## K3NiO2 in No. 136
r²SCAN results
largest spin moment on one atom: 0.845 μB

## MgYAuCu, (110) film, about 7 Å thick, with Ag for the outermost Au
PBEsol results
remark: doubtful
density of states within about 0.2 eV of the Fermi level: 0.551 states/eV per atom

## Mg2CuAlSe4 in I-42m, Zn substituting for Mg, 1 in 8
LDA results
remark: doubtful: it includes the strain energy of another functional's geometry
substitution energy: 1.14 eV

## Ti2Rh6B in No. 225, neutral interstitial oxygen atom (O_i), 36 atoms per supercell
r²SCAN results
largest shift of a host atom: 0.174 Å

## ScBiS3 (100) surface in No. 11, 18.3 Å thick film
r²SCAN results
ionization energy: 6.79 eV

## ordered Mg1.5Zn4.5Al (001) surface in No. 71, 11.7 Å thick film
r²SCAN results
mean distance to the nearest neighbour: 2.586 Å
distance between the film's outermost nuclei: 10.65 Å
shortest distance between two atoms: 2.391 Å

## LaRu2GeN in No. 63
PBEsol results
density of states within about 0.2 eV of the Fermi level: 0.468 states/eV per atom
shear modulus (Hill average): 71.00 GPa
Young's modulus (Hill average): 188.0 GPa
Poisson's ratio (Hill average): 0.324
longitudinal speed of sound in a polycrystal: 5.532 km/s
transverse speed of sound in a polycrystal: 2.822 km/s

## Mg4Zn3O7 in No. 146, gallium-for-zinc substitution (Ga_Zn), 1 out of 6
r²SCAN results
lattice constant a: 7.969 Å
lattice constant c: 7.374 Å
mean distance from the doped site to its 6 nearest neighbours: 2.079 Å
change in volume per atom: 1.901 %